hexagonal Y$_3$LiSiS$_7$ (space group P6$_3$, #173) | r2SCAN meta-GGA | volume per atom: 20 A^3/atom
cubic AuNa (space group Pm-3m, #221) | r2SCAN meta-GGA | mass density: 8.79 g/cm3 | energy above the lowest-energy combination of other phases: 79 meV atom⁻¹ | cohesion energy: 2.52 eV/atom | electronic DOS g(E$_F$): 0.17 per eV per atom
LiY2Ti2O5S2 (space group Immm) | r2SCAN meta-GGA | photon-energy span of the optically clear window above the lowest-lying plasmon mode: 1.80 eV | width of the hyperbolic energy window: 0.50 eV | chroma C*: 8 | lightness L*: 47 | a* (CIE 1976 L*a*b*): -1 | CIE 1976 colour parameter b*: -8
Bi2BrCl (space group Cm) | optB86b-vdW | volume per atom: 33 A^3/atom